Simulation summary

Zn2GeSiN4 (I-42m); r²SCAN; highest phonon frequency 882 cm-1; highest longitudinal phonon frequency at gamma 882 cm-1; mean phonon frequency 456 cm-1; Debye temperature of the mean phonon frequency 875 K; widest phonon gap 54 cm-1; zero point energy 84.8 meV/atom